Relaxed structures from a DFT study of C on Si's site at the Si core of the Frank partial of vacancy type in SiC (P63mc)

They can include metastable forms and reference structures, such as a clean host or a free molecule. Learned potentials proposed many of the starting structures, and made any amorphous part.

The defect in the perfect supercell (C385Si383, charge -2), relaxed in r2SCAN:
768
Lattice="15.992 -20.1532 0 15.992 20.1532 0 0 0 12.3107" pbc="T T T"
C 15.992 -18.471 0
Si 17.749 -17.686 0.001
C 17.75 -15.775 0.003
Si 15.99 -15.129 0.003
C 10.663 -13.23 0.001
C 15.992 -13.238 0.001
C 21.322 -13.23 0.001
Si 14.217 -12.605 0
Si 19.544 -12.603 0
C 10.661 -8.191 -0.001
C 15.992 -8.193 -0.001
C 21.323 -8.191 -0.001
Si 7.106 -7.556 0
Si 12.438 -7.561 0
Si 17.769 -7.561 0
Si 23.1 -7.558 0
C 7.102 -5.662 0.004
C 12.435 -5.665 0.004
C 17.767 -5.666 0.004
C 23.099 -5.664 0.004
Si 5.324 -5.035 0.003
Si 10.658 -5.04 0.003
Si 15.99 -5.041 0.003
Si 21.322 -5.04 0.003
Si 26.654 -5.037 0.003
C 10.658 -3.151 0.001
C 15.992 -3.152 0.001
C 21.325 -3.151 0.001
C 5.325 -3.147 0.001
C 26.659 -3.149 0.001
Si 3.55 -2.511 0
Si 8.881 -2.52 0
Si 14.215 -2.521 0
Si 19.548 -2.521 0
Si 24.883 -2.52 0
C 5.329 1.888 -0.001
C 10.66 1.887 -0.001
C 15.992 1.887 -0.001
C 21.325 1.887 -0.001
C 26.657 1.887 -0.001
Si 7.105 2.519 0
Si 12.437 2.518 0
Si 17.769 2.518 0
Si 23.102 2.518 0
Si 28.433 2.515 0.001
C 7.104 4.413 0.004
C 12.435 4.413 0.004
C 17.767 4.413 0.004
C 23.098 4.413 0.004
C 28.428 4.406 0.004
Si 5.327 5.035 0.003
Si 10.659 5.038 0.003
Si 15.99 5.038 0.003
Si 21.322 5.038 0.003
Si 26.653 5.035 0.003
C 10.661 6.926 0.001
C 15.992 6.927 0.001
C 21.323 6.926 0.001
Si 8.884 7.557 0
Si 14.215 7.558 0
Si 19.546 7.558 0
Si 24.878 7.556 0
C 10.663 11.967 -0.001
C 15.992 11.967 -0.001
C 21.321 11.968 -0.001
Si 12.44 12.6 0
Si 17.769 12.598 0
C 12.44 14.496 0.004
C 17.766 14.491 0.004
Si 15.991 15.108 0.003
C 15.993 16.983 0.001
Si 14.259 17.668 0
C 0.79 -0.557 1.364
Si 15.114 -17.686 1.523
C 15.11 -15.775 1.529
Si 13.332 -15.131 1.539
Si 18.649 -15.131 1.538
C 13.331 -13.239 1.539
C 18.654 -13.239 1.536
Si 11.553 -12.602 1.538
Si 16.88 -12.605 1.538
C 11.553 -10.706 1.535
C 16.882 -10.709 1.535
C 22.214 -10.703 1.535
Si 7.998 -10.077 1.536
Si 13.329 -10.082 1.535
Si 18.659 -10.082 1.535
C 7.995 -8.188 1.538
C 13.327 -8.192 1.538
C 18.658 -8.193 1.538
C 23.989 -8.189 1.538
Si 9.772 -7.559 1.539
Si 15.103 -7.561 1.539
Si 20.434 -7.56 1.539
Si 25.766 -7.556 1.539
C 9.769 -5.664 1.542
C 15.101 -5.666 1.542
C 20.433 -5.665 1.542
C 25.765 -5.662 1.542
Si 7.992 -5.038 1.542
Si 13.324 -5.041 1.542
Si 18.656 -5.041 1.542
Si 23.988 -5.039 1.542
C 13.325 -3.152 1.54
C 18.658 -3.152 1.54
C 23.992 -3.15 1.539
C 2.649 -3.132 1.535
C 7.992 -3.15 1.54
C 29.333 -3.132 1.53
Si 6.214 -2.518 1.539
Si 11.548 -2.52 1.539
Si 16.881 -2.521 1.539
Si 22.215 -2.52 1.538
Si 27.556 -2.515 1.533
C 6.215 -0.624 1.535
C 11.549 -0.626 1.536
C 16.883 -0.626 1.535
C 22.219 -0.625 1.535
C 27.584 -0.623 1.517
Si 2.625 0.007 1.5
Si 7.993 -0.001 1.537
Si 13.327 -0.002 1.536
Si 18.661 -0.002 1.536
Si 23.998 -0.001 1.534
Si 29.375 0.007 1.52
C 2.664 1.886 1.538
C 7.994 1.887 1.538
C 13.326 1.887 1.538
C 18.659 1.887 1.538
C 23.992 1.887 1.538
C 29.321 1.887 1.539
Si 4.439 2.517 1.537
Si 9.771 2.519 1.539
Si 15.103 2.519 1.539
Si 20.435 2.518 1.539
Si 25.768 2.518 1.538
C 4.437 4.41 1.541
C 9.77 4.413 1.543
C 15.101 4.413 1.543
C 20.433 4.413 1.542
C 25.764 4.412 1.542
Si 7.993 5.037 1.542
Si 13.324 5.038 1.542
Si 18.656 5.038 1.542
Si 23.988 5.037 1.542
C 7.995 6.926 1.54
C 13.326 6.927 1.54
C 18.657 6.927 1.54
C 23.988 6.926 1.539
Si 6.219 7.556 1.539
Si 11.55 7.558 1.539
Si 16.881 7.558 1.539
Si 22.212 7.557 1.539
C 11.552 9.453 1.535
C 16.882 9.453 1.535
C 22.213 9.453 1.535
Si 7.998 10.076 1.536
Si 13.329 10.078 1.536
Si 18.659 10.078 1.536
C 13.328 11.967 1.538
C 18.656 11.967 1.539
Si 15.103 12.598 1.54
Si 20.431 12.6 1.539
C 15.103 14.492 1.543
C 20.426 14.497 1.542
Si 13.332 15.126 1.537
Si 18.648 15.126 1.54
Si 16.86 17.668 1.504
Si 31.974 0.007 3.027
C 15.992 -18.267 3.078
Si 17.767 -17.639 3.077
C 17.767 -15.747 3.083
Si 15.99 -15.132 3.075
C 10.662 -13.229 3.078
C 15.99 -13.24 3.075
C 21.321 -13.229 3.078
Si 14.216 -12.604 3.077
Si 19.544 -12.603 3.075
C 8.887 -10.702 3.074
C 14.217 -10.707 3.074
C 19.547 -10.707 3.073
Si 10.664 -10.08 3.074
Si 15.994 -10.082 3.074
Si 21.324 -10.08 3.074
C 10.661 -8.191 3.077
C 15.992 -8.193 3.077
C 21.323 -8.191 3.077
Si 7.106 -7.557 3.077
Si 12.438 -7.56 3.078
Si 17.769 -7.561 3.078
Si 23.1 -7.558 3.078
C 7.102 -5.662 3.081
C 12.435 -5.665 3.081
C 17.767 -5.666 3.081
C 23.099 -5.663 3.081
Si 5.324 -5.035 3.08
Si 10.658 -5.04 3.081
Si 15.99 -5.041 3.081
Si 21.322 -5.04 3.081
Si 26.655 -5.035 3.079
C 10.658 -3.151 3.078
C 15.992 -3.152 3.079
C 21.325 -3.151 3.078
C 5.321 -3.146 3.076
C 26.661 -3.146 3.074
Si 3.541 -2.516 3.073
Si 8.881 -2.52 3.078
Si 14.214 -2.521 3.078
Si 19.548 -2.521 3.077
Si 24.884 -2.519 3.075
C 3.518 -0.623 3.054
C 8.881 -0.625 3.075
C 14.216 -0.626 3.075
C 19.551 -0.626 3.074
C 24.895 -0.625 3.068
C 30.209 -0.62 3.078
Si 5.311 -0.001 3.065
Si 10.659 -0.001 3.075
Si 15.994 -0.002 3.075
Si 21.329 -0.001 3.074
Si 26.677 -0.001 3.066
C 5.325 1.887 3.075
C 10.659 1.887 3.077
C 15.992 1.887 3.077
C 21.325 1.887 3.077
C 26.659 1.887 3.075
Si 7.103 2.517 3.077
Si 12.437 2.519 3.078
Si 17.769 2.518 3.078
Si 23.102 2.518 3.077
Si 28.435 2.517 3.077
C 7.103 4.412 3.081
C 12.435 4.413 3.082
C 17.767 4.413 3.081
C 23.099 4.413 3.081
C 28.431 4.41 3.081
Si 5.326 5.035 3.08
Si 10.659 5.038 3.081
Si 15.99 5.038 3.081
Si 21.322 5.037 3.081
Si 26.654 5.035 3.08
C 10.661 6.926 3.079
C 15.992 6.927 3.079
C 21.323 6.926 3.078
Si 8.884 7.557 3.078
Si 14.215 7.558 3.078
Si 19.546 7.558 3.078
Si 24.878 7.556 3.077
C 8.887 9.452 3.074
C 14.217 9.454 3.074
C 19.548 9.453 3.074
Si 10.664 10.078 3.075
Si 15.994 10.078 3.075
Si 21.324 10.077 3.074
C 10.664 11.967 3.077
C 15.992 11.967 3.077
C 21.321 11.967 3.076
Si 12.44 12.601 3.076
Si 17.768 12.6 3.077
C 12.441 14.498 3.078
C 17.766 14.496 3.08
Si 15.992 15.127 3.075
C 15.995 17.022 3.066
Si 14.217 17.642 3.077
Si 15.104 -17.638 4.616
C 15.102 -15.745 4.619
Si 13.326 -15.118 4.619
Si 18.655 -15.119 4.619
C 13.327 -13.23 4.617
C 18.656 -13.231 4.617
Si 11.551 -12.598 4.616
Si 16.879 -12.603 4.614
C 11.552 -10.704 4.613
C 16.882 -10.708 4.612
C 22.213 -10.703 4.613
Si 7.998 -10.077 4.613
Si 13.329 -10.081 4.613
Si 18.658 -10.082 4.612
C 7.995 -8.188 4.615
C 13.327 -8.192 4.616
C 18.658 -8.193 4.616
C 23.99 -8.188 4.616
Si 9.772 -7.558 4.616
Si 15.103 -7.561 4.617
Si 20.434 -7.56 4.617
Si 25.767 -7.556 4.616
C 9.768 -5.663 4.62
C 15.101 -5.666 4.62
C 20.433 -5.665 4.62
C 25.766 -5.661 4.619
Si 7.991 -5.038 4.619
Si 13.324 -5.041 4.62
Si 18.656 -5.041 4.62
Si 23.989 -5.038 4.619
C 13.325 -3.152 4.617
C 18.658 -3.152 4.617
C 2.662 -3.149 4.616
C 7.989 -3.149 4.617
C 23.993 -3.149 4.616
C 29.322 -3.146 4.616
Si 6.211 -2.519 4.615
Si 11.547 -2.521 4.617
Si 16.881 -2.521 4.617
Si 22.216 -2.52 4.615
Si 27.547 -2.517 4.616
C 0.886 -0.622 4.586
C 6.204 -0.624 4.608
C 11.548 -0.626 4.614
C 16.884 -0.626 4.613
C 22.221 -0.625 4.611
C 27.549 -0.624 4.612
Si 2.658 0.001 4.608
Si 7.986 -0.001 4.611
Si 13.326 -0.002 4.614
Si 18.662 -0.002 4.613
Si 24 -0.001 4.61
Si 29.324 0.002 4.614
C 2.663 1.887 4.616
C 7.991 1.887 4.616
C 13.325 1.887 4.616
C 18.659 1.887 4.616
C 23.992 1.887 4.615
C 29.32 1.888 4.617
Si 4.439 2.518 4.616
Si 9.769 2.518 4.617
Si 15.103 2.518 4.617
Si 20.436 2.518 4.617
Si 25.769 2.517 4.615
C 4.439 4.412 4.62
C 9.769 4.413 4.62
C 15.101 4.413 4.62
C 20.433 4.413 4.62
C 25.765 4.412 4.619
Si 7.992 5.037 4.619
Si 13.324 5.038 4.62
Si 18.656 5.038 4.62
Si 23.988 5.037 4.619
C 7.995 6.926 4.617
C 13.326 6.927 4.617
C 18.657 6.927 4.617
C 23.988 6.926 4.617
Si 6.218 7.556 4.616
Si 11.55 7.558 4.617
Si 16.881 7.559 4.617
Si 22.212 7.557 4.616
C 11.553 9.454 4.613
C 16.882 9.454 4.613
C 22.213 9.452 4.612
Si 7.998 10.076 4.613
Si 13.329 10.08 4.613
Si 18.659 10.078 4.613
C 13.328 11.97 4.615
C 18.657 11.967 4.615
Si 15.105 12.602 4.615
Si 20.433 12.597 4.616
C 15.105 14.499 4.618
C 20.43 14.492 4.62
Si 13.328 15.12 4.618
Si 18.654 15.117 4.619
Si 16.88 17.639 4.609
C 15.993 -18.267 6.155
Si 17.768 -17.635 6.155
C 17.766 -15.742 6.159
Si 15.99 -15.12 6.159
C 10.661 -13.229 6.156
C 15.991 -13.232 6.156
C 21.321 -13.229 6.156
Si 14.215 -12.6 6.155
Si 19.545 -12.6 6.155
C 8.886 -10.702 6.152
C 14.217 -10.705 6.152
C 19.547 -10.705 6.152
Si 10.663 -10.079 6.152
Si 15.994 -10.082 6.152
Si 21.324 -10.079 6.152
C 10.661 -8.19 6.155
C 15.992 -8.193 6.155
C 21.324 -8.19 6.155
Si 7.106 -7.557 6.155
Si 12.438 -7.56 6.155
Si 17.769 -7.561 6.155
Si 23.101 -7.558 6.155
C 7.103 -5.663 6.159
C 12.434 -5.665 6.159
C 17.767 -5.666 6.159
C 23.1 -5.663 6.159
Si 5.326 -5.038 6.158
Si 10.657 -5.04 6.158
Si 15.99 -5.041 6.159
Si 21.323 -5.04 6.158
Si 26.655 -5.037 6.158
C 10.657 -3.151 6.156
C 15.992 -3.152 6.156
C 21.326 -3.151 6.156
C 5.325 -3.149 6.156
C 26.657 -3.148 6.156
Si 3.548 -2.519 6.155
Si 8.878 -2.52 6.155
Si 14.214 -2.521 6.155
Si 19.549 -2.521 6.155
Si 24.881 -2.519 6.155
C 3.544 -0.624 6.152
C 8.875 -0.625 6.152
C 14.216 -0.626 6.152
C 19.552 -0.626 6.152
C 24.884 -0.625 6.152
C 30.211 -0.623 6.152
Si -0.001 0 6.152
Si 5.321 -0.001 6.153
Si 10.656 -0.002 6.152
Si 15.994 -0.002 6.152
Si 21.331 -0.002 6.152
Si 26.659 -0.001 6.152
C 5.327 1.887 6.155
C 10.658 1.887 6.155
C 15.992 1.887 6.155
C 21.326 1.887 6.155
C 26.656 1.887 6.155
Si 7.104 2.518 6.155
Si 12.436 2.518 6.155
Si 17.769 2.518 6.155
Si 23.103 2.517 6.155
Si 28.432 2.519 6.155
C 7.104 4.412 6.159
C 12.435 4.413 6.159
C 17.767 4.413 6.159
C 23.099 4.412 6.159
C 28.429 4.412 6.159
Si 5.327 5.036 6.158
Si 10.658 5.038 6.158
Si 15.99 5.038 6.159
Si 21.322 5.037 6.158
Si 26.653 5.036 6.158
C 10.661 6.927 6.156
C 15.992 6.927 6.156
C 21.323 6.926 6.156
Si 8.884 7.557 6.155
Si 14.215 7.559 6.155
Si 19.546 7.558 6.155
Si 24.877 7.556 6.155
C 8.887 9.452 6.152
C 14.217 9.455 6.152
C 19.547 9.453 6.152
Si 10.664 10.078 6.152
Si 15.993 10.079 6.152
Si 21.324 10.077 6.152
C 10.663 11.967 6.155
C 15.992 11.969 6.155
C 21.322 11.966 6.155
Si 12.44 12.6 6.156
Si 17.768 12.599 6.155
C 12.44 14.494 6.159
C 17.767 14.493 6.159
Si 15.992 15.121 6.159
C 15.995 17.011 6.156
Si 14.217 17.637 6.155
Si 15.104 -17.638 7.695
C 15.102 -15.745 7.699
Si 13.326 -15.119 7.698
Si 18.655 -15.119 7.697
C 13.327 -13.23 7.695
C 18.656 -13.231 7.696
Si 11.551 -12.598 7.694
Si 16.879 -12.604 7.696
C 11.552 -10.704 7.69
C 16.882 -10.708 7.691
C 22.213 -10.703 7.691
Si 7.998 -10.077 7.691
Si 13.329 -10.081 7.691
Si 18.658 -10.082 7.692
C 7.995 -8.188 7.694
C 13.327 -8.192 7.694
C 18.658 -8.193 7.694
C 23.99 -8.188 7.694
Si 9.772 -7.559 7.695
Si 15.103 -7.561 7.694
Si 20.434 -7.56 7.694
Si 25.767 -7.556 7.695
C 9.768 -5.663 7.698
C 15.101 -5.666 7.698
C 20.433 -5.665 7.698
C 25.767 -5.661 7.699
Si 7.991 -5.038 7.698
Si 13.324 -5.041 7.697
Si 18.656 -5.041 7.697
Si 23.989 -5.038 7.698
C 13.325 -3.152 7.695
C 18.658 -3.152 7.695
C 2.662 -3.149 7.696
C 7.989 -3.149 7.696
C 23.993 -3.149 7.696
C 29.322 -3.146 7.696
Si 6.211 -2.519 7.696
Si 11.547 -2.521 7.694
Si 16.881 -2.521 7.694
Si 22.216 -2.52 7.695
Si 27.546 -2.517 7.695
C 0.885 -0.622 7.718
C 6.204 -0.624 7.696
C 11.548 -0.626 7.69
C 16.884 -0.626 7.69
C 22.221 -0.625 7.692
C 27.549 -0.624 7.691
Si 2.658 0.001 7.698
Si 7.986 -0.001 7.694
Si 13.326 -0.002 7.691
Si 18.662 -0.002 7.691
Si 23.999 -0.001 7.694
Si 29.324 0.002 7.691
C 2.663 1.887 7.694
C 7.991 1.887 7.694
C 13.325 1.887 7.693
C 18.659 1.887 7.693
C 23.992 1.887 7.695
C 29.32 1.888 7.693
Si 4.439 2.518 7.695
Si 9.769 2.518 7.695
Si 15.103 2.519 7.694
Si 20.436 2.518 7.694
Si 25.769 2.517 7.695
C 4.439 4.412 7.698
C 9.769 4.413 7.698
C 15.101 4.413 7.698
C 20.433 4.413 7.698
C 25.765 4.412 7.699
Si 7.992 5.037 7.698
Si 13.324 5.038 7.697
Si 18.656 5.038 7.697
Si 23.988 5.037 7.697
C 7.995 6.926 7.695
C 13.326 6.927 7.695
C 18.657 6.927 7.695
C 23.988 6.925 7.695
Si 6.218 7.556 7.695
Si 11.55 7.558 7.694
Si 16.881 7.558 7.694
Si 22.212 7.557 7.694
C 11.553 9.454 7.691
C 16.882 9.454 7.69
C 22.213 9.452 7.691
Si 7.998 10.076 7.691
Si 13.329 10.08 7.691
Si 18.659 10.078 7.691
C 13.328 11.97 7.695
C 18.657 11.967 7.694
Si 15.105 12.602 7.695
Si 20.433 12.597 7.694
C 15.105 14.5 7.7
C 20.43 14.492 7.698
Si 13.328 15.12 7.699
Si 18.654 15.117 7.697
Si 16.88 17.638 7.702
C 15.992 -18.267 9.232
Si 17.768 -17.639 9.234
C 17.767 -15.747 9.235
Si 15.99 -15.132 9.242
C 10.662 -13.229 9.234
C 15.99 -13.24 9.237
C 21.321 -13.229 9.234
Si 14.216 -12.604 9.234
Si 19.544 -12.603 9.235
C 8.887 -10.702 9.23
C 14.218 -10.707 9.229
C 19.547 -10.707 9.23
Si 10.664 -10.08 9.23
Si 15.994 -10.082 9.23
Si 21.324 -10.08 9.23
C 10.661 -8.191 9.233
C 15.992 -8.193 9.233
C 21.323 -8.191 9.232
Si 7.106 -7.557 9.233
Si 12.438 -7.56 9.233
Si 17.769 -7.561 9.233
Si 23.1 -7.558 9.233
C 7.102 -5.662 9.237
C 12.435 -5.665 9.237
C 17.767 -5.666 9.237
C 23.099 -5.663 9.237
Si 5.324 -5.035 9.237
Si 10.658 -5.04 9.236
Si 15.99 -5.041 9.236
Si 21.322 -5.04 9.236
Si 26.655 -5.035 9.238
C 10.658 -3.151 9.234
C 15.992 -3.152 9.233
C 21.325 -3.151 9.234
C 5.321 -3.146 9.236
C 26.661 -3.146 9.238
Si 3.541 -2.516 9.238
Si 8.881 -2.52 9.233
Si 14.214 -2.521 9.233
Si 19.548 -2.521 9.233
Si 24.884 -2.519 9.236
C 8.881 -0.625 9.229
C 14.216 -0.626 9.229
C 19.551 -0.626 9.229
C 24.894 -0.625 9.235
C 30.209 -0.62 9.226
Si 5.311 -0.001 9.241
Si 10.659 -0.001 9.23
Si 15.994 -0.002 9.23
Si 21.329 -0.001 9.23
Si 26.677 -0.001 9.239
C 5.325 1.887 9.234
C 10.659 1.887 9.232
C 15.992 1.887 9.232
C 21.325 1.887 9.233
C 26.659 1.887 9.235
Si 7.103 2.517 9.234
Si 12.437 2.518 9.233
Si 17.769 2.518 9.233
Si 23.102 2.518 9.234
Si 28.435 2.517 9.234
C 7.103 4.412 9.237
C 12.435 4.413 9.237
C 17.767 4.413 9.236
C 23.099 4.413 9.237
C 28.431 4.41 9.238
Si 5.326 5.035 9.237
Si 10.659 5.038 9.236
Si 15.99 5.038 9.236
Si 21.322 5.037 9.236
Si 26.654 5.035 9.237
C 10.661 6.927 9.234
C 15.992 6.927 9.233
C 21.323 6.926 9.234
Si 8.884 7.557 9.233
Si 14.215 7.558 9.233
Si 19.546 7.558 9.233
Si 24.878 7.556 9.233
C 8.887 9.452 9.229
C 14.217 9.454 9.229
C 19.548 9.453 9.229
Si 10.664 10.078 9.23
Si 15.994 10.078 9.23
Si 21.324 10.077 9.23
C 10.664 11.967 9.233
C 15.992 11.967 9.232
C 21.321 11.967 9.233
Si 12.44 12.601 9.235
Si 17.768 12.6 9.234
C 12.441 14.498 9.241
C 17.766 14.496 9.238
Si 15.992 15.127 9.242
C 15.996 17.023 9.247
Si 14.217 17.642 9.234
C 3.518 -0.623 9.25
Si 31.974 0.006 9.278
Si 15.114 -17.686 10.788
C 15.11 -15.776 10.789
Si 13.332 -15.131 10.778
Si 18.65 -15.131 10.778
C 13.331 -13.239 10.773
C 18.654 -13.239 10.776
Si 11.553 -12.603 10.772
Si 16.88 -12.604 10.773
C 11.554 -10.707 10.768
C 16.882 -10.708 10.768
C 22.214 -10.703 10.768
Si 7.998 -10.077 10.769
Si 13.329 -10.082 10.769
Si 18.659 -10.082 10.769
C 7.995 -8.188 10.771
C 13.327 -8.192 10.771
C 18.658 -8.193 10.771
C 23.989 -8.189 10.771
Si 9.772 -7.559 10.772
Si 15.103 -7.561 10.772
Si 20.434 -7.56 10.772
Si 25.766 -7.556 10.772
C 9.768 -5.664 10.776
C 15.101 -5.666 10.776
C 20.433 -5.665 10.775
C 25.765 -5.662 10.776
Si 7.991 -5.038 10.775
Si 13.324 -5.041 10.775
Si 18.656 -5.041 10.775
Si 23.988 -5.039 10.775
C 13.325 -3.152 10.772
C 18.658 -3.152 10.772
C 23.992 -3.15 10.773
C 2.649 -3.132 10.778
C 7.992 -3.15 10.773
C 29.332 -3.132 10.782
Si 6.214 -2.518 10.772
Si 11.548 -2.521 10.772
Si 16.881 -2.521 10.772
Si 22.215 -2.52 10.772
Si 27.555 -2.516 10.778
C 6.215 -0.624 10.769
C 11.549 -0.626 10.768
C 16.883 -0.626 10.768
C 22.219 -0.625 10.769
C 27.583 -0.623 10.786
Si 2.625 0.007 10.806
Si 7.992 -0.001 10.769
Si 13.327 -0.002 10.769
Si 18.661 -0.002 10.769
Si 23.998 -0.001 10.77
Si 29.375 0.007 10.785
C 2.664 1.887 10.772
C 7.994 1.887 10.771
C 13.326 1.887 10.771
C 18.659 1.887 10.771
C 23.991 1.887 10.772
C 29.321 1.886 10.771
Si 4.439 2.517 10.774
Si 9.771 2.519 10.772
Si 15.103 2.519 10.772
Si 20.435 2.519 10.772
Si 25.768 2.518 10.773
C 4.438 4.41 10.777
C 9.77 4.413 10.775
C 15.101 4.413 10.775
C 20.433 4.413 10.775
C 25.764 4.412 10.775
Si 7.993 5.037 10.775
Si 13.324 5.038 10.775
Si 18.656 5.038 10.775
Si 23.987 5.037 10.775
C 7.995 6.926 10.773
C 13.326 6.927 10.772
C 18.657 6.927 10.773
C 23.988 6.926 10.773
Si 6.219 7.555 10.772
Si 11.55 7.558 10.772
Si 16.881 7.558 10.772
Si 22.212 7.557 10.772
C 11.552 9.453 10.768
C 16.882 9.453 10.768
C 22.213 9.453 10.768
Si 7.998 10.076 10.769
Si 13.329 10.078 10.769
Si 18.659 10.078 10.768
C 13.328 11.967 10.772
C 18.657 11.967 10.771
Si 15.103 12.598 10.771
Si 20.431 12.6 10.772
C 15.103 14.492 10.775
C 20.426 14.497 10.776
Si 13.332 15.127 10.78
Si 18.648 15.126 10.777
Si 16.859 17.668 10.807
C 0.79 -0.557 10.94
C 8.887 -10.703 12.307
C 14.218 -10.708 12.307
C 19.548 -10.707 12.307
Si 10.665 -10.081 12.308
Si 15.994 -10.083 12.307
Si 21.324 -10.08 12.308
C 3.556 -0.62 12.308
C 8.882 -0.625 12.307
C 14.216 -0.626 12.307
C 19.551 -0.626 12.307
C 24.891 -0.625 12.307
C 30.412 -0.556 12.307
C 0.001 0.003 12.308
Si 5.328 0.001 12.308
Si 10.66 -0.001 12.308
Si 15.994 -0.002 12.308
Si 21.328 -0.001 12.308
Si 26.671 0 12.308
C 8.887 9.452 12.307
C 14.217 9.453 12.307
C 19.547 9.453 12.307
Si 10.664 10.077 12.308
Si 15.994 10.078 12.308
Si 21.324 10.078 12.308
